Simulation summary

When CoFeSe4 in P21/c is calculated with HSE06, the calculated energy band gap is 0.14 eV.
When CsRb3Cr2O8 in P-3m1 is calculated with HSE06, the calculated energy band gap is 4.53 eV.
When CaCu2K2Se4 in #12 is calculated with r2SCAN+rVV10, the calculated energy band gap is 0.00 eV.
We ran HSE06 on C12H8Br2S in #7 and found that its calculated energy band gap is 3.07 eV.
We ran HSE06 on Cl6I2Na3Pa in #12 and found that its calculated energy band gap is 2.16 eV.
We ran HSE06 on Ce3KS6 in #11 and found that its calculated energy band gap is 0.64 eV.
When C8H8F4I2N2 in P21/c is calculated with HSE06, the calculated energy band gap is 4.88 eV.
When AlCr2O6Sc in #146 is calculated with HSE06, the calculated energy band gap is 4.42 eV.
We ran HSE06 on SrMg2Sb2 in P-3m1 and found that its calculated energy band gap is 1.50 eV.
We ran HSE06 on CoO4Pa in #125 and found that its calculated energy band gap is 2.86 eV.
We ran HSE06 on Ba6H8S in #148 and found that its calculated energy band gap is 0.00 eV.
When C16H24Br2O8 in #2 is calculated with HSE06, the calculated energy band gap is 4.16 eV.
We ran r2SCAN on AuGa5Ru4 in #123 and found that its calculated energy band gap is 0.00 eV.
We ran r2SCAN on Al3AuGe2La3 in #189 and found that its calculated energy band gap is 0.00 eV.
When CoO6Sr3Y in #167 is calculated with HSE06, the calculated energy band gap is 4.33 eV.
When AuMg2Zn in #123 is calculated with r2SCAN, the calculated energy band gap is 0.00 eV.
We ran HSE06 on Ge(N2H6)F6·H2O in Pnma and found that its calculated energy band gap is 8.16 eV.
We ran r2SCAN on CaZr3N4 in P63/mmc and found that its calculated energy band gap is 0.00 eV.
When ScMgZr6 in Amm2 is calculated with r2SCAN, the calculated energy band gap is 0.00 eV.
When BO9WY3 in #173 is calculated with r2SCAN, the calculated energy band gap is 3.82 eV.
We ran HSE06 on F6MnSnTl2 in #148 and found that its calculated energy band gap is 3.18 eV.
When NpO4Pu in #166 is calculated with HSE06, the calculated energy band gap is 2.31 eV.
When ClI3Th in #12 is calculated with r2SCAN+rVV10, the calculated energy band gap is 2.68 eV.
When Mg2InSbO6 in R3 is calculated with GW (G0W0@r2SCAN), the calculated energy band gap is 4.79 eV.
We ran HSE06 on C12H9ClMnN8 in P-1 and found that its calculated energy band gap is 2.20 eV.
When Sr2CdCl6 in P21/c is calculated with HSE06, the calculated energy band gap is 5.74 eV.
When C12H17MnN3 in #2 is calculated with r2SCAN+rVV10, the calculated energy band gap is 2.57 eV.
When CsCl-type YZn is calculated with r2SCAN, the calculated energy band gap is 0.00 eV. Measurements on YZn (Pm-3m) find a band gap of 0 eV (a metal, no gap).
We ran HSE06 on Cs5O6Pu in #12 and found that its calculated energy band gap is 3.40 eV.
When AtCl7Ti3 in #8 is calculated with HSE06, the calculated energy band gap is 1.21 eV.
When Bi3Se6Te in #11 is calculated with HSE06, the calculated energy band gap is 0.00 eV.
When ordered PdSn0.25Ge0.75 in #6 is calculated with r2SCAN, the calculated energy band gap is 0.00 eV.